DFT results

CdTi$_{2}$Si (R$\bar{3}$m)
functional: r2SCAN meta-GGA
density ρ: 5.261 g/cm³
mean nearest-neighbour distance: 2.586 angstrom
a-axis length: 3.441 angstrom
c: 21.82 angstrom
Si–neighbour distance averaged over the 6 closest atoms: 2.466 angstrom

Ag$_{5}$Sn (Cmmm)
functional: r2SCAN meta-GGA
density ρ: 9.946 g/cm³
mean nearest-neighbour distance: 2.910 angstrom
a-axis length: 4.249 angstrom
length of lattice vector b: 12.22 angstrom
c: 4.231 angstrom
Ag–neighbour distance averaged over the 12 closest atoms: 2.957 angstrom

LaYMnRh2 (Pmmm), 1 + 1 superlattice
functional: r2SCAN meta-GGA
density ρ: 7.594 g/cm³
mean nearest-neighbour distance: 2.759 angstrom
a-axis length: 4.199 angstrom
length of lattice vector b: 5.963 angstrom
c: 8.534 angstrom
Y–neighbour distance averaged over the 15 closest atoms: 3.333 angstrom

Au2NiRhO4 (R-3m), 1 + 1 superlattice
functional: r2SCAN meta-GGA
density ρ: 10.62 g/cm³
mean nearest-neighbour distance: 2.016 angstrom
a-axis length: 3.030 angstrom
c: 36.56 angstrom
Rh–neighbour distance averaged over the 6 closest atoms: 2.034 angstrom
Ni–neighbour distance averaged over the 6 closest atoms: 1.995 angstrom